compound; symmetry; case; theory; remark; surface energy per unit area [J m-2]; experimental value
trigonal C1 N1 Ti1 W1; P3m1, No. 156; (11-20) facet, 4.3 Å thick film; PET-MAD-S 1.6 (machine-learned potential); -; 3.5; -
alpha-cristobalite silica; -; (100) facet, 5.1 Å thick film; MACE-MPA-0 (machine-learned potential); -; 0.7; SiO2 (amorphous): mean surface energy 0.259 J/m² (296 K, surface enthalpy, dried precipitated silica gel, heat of solution calorimetry)
tetragonal Ca1 Cl1 Mo1 S2; I-4m2, No. 119; (100) facet, 5.7 Å thick film; PET-OMat-S (machine-learned potential); -; 0.5; -
SrAg2; Imma; (110) surface, 6.0 Å film; PBE; doubtful: it includes the strain energy of another functional's geometry; 0.9; -
trigonal Cl1 Mg2 P1; P3m1, No. 156; (11-20) facet, 11.9 Å thick film; RPBE; doubtful: it includes the strain energy of another functional's geometry; 0.5; -
zinc-blende CdSe; F-43m; (110) surface, 10.7 Å film; SevenNet-0+D3(BJ) (machine-learned potential); -; 0.5; -
rock-salt tin selenide; -; (110) facet, 10.5 Å thick film; LDA; -; 0.6; -
rock-salt magnesium sulfide; -; (001) facet, 10.4 Å thick film; PET-OMAD-S+D3(BJ) (machine-learned potential); -; 0.8; -